At the r2SCAN level, α-RuP4 (P21/c) shows a net magnetization of 0.00 μB per atom.